We ran DFT-r2SCAN on Ta₂NbIr₃ (space group No. 74) and found that its V/N is 15.9 A^3/atom.

When skutterudite ThOs₄P₁₂ is calculated with DFT-r2SCAN, the V/N is 15.6 A^3/atom.

We ran DFT-r2SCAN on Sc₅Mg₄Cu (space group No. 123) and found that its V/N is 22.0 A^3/atom.

When Sc₅Rh₂Ga₅ (space group No. 71) is calculated with DFT-r2SCAN, the V/N is 18.0 A^3/atom.